Simulation summary

PBEsol gives the (10-10) facet of TiNb3Ru6Al2 [P-3m1] (film thickness 7.5 Å) a surface energy γ of 2.95 J m⁻².
PBEsol gives the (111) facet of Rb2SbCl6 [Fm-3m] (film thickness 17.5 Å) a surface energy γ of 0.06 J m⁻².
PBE gives the (010) facet of AgCuAl2 [Cm] (film thickness 5.9 Å) a surface energy γ of 0.93 J m⁻².
PBEsol gives the (001) facet of rock-salt CdS (film thickness 16.2 Å) a surface energy γ of 0.38 J m⁻².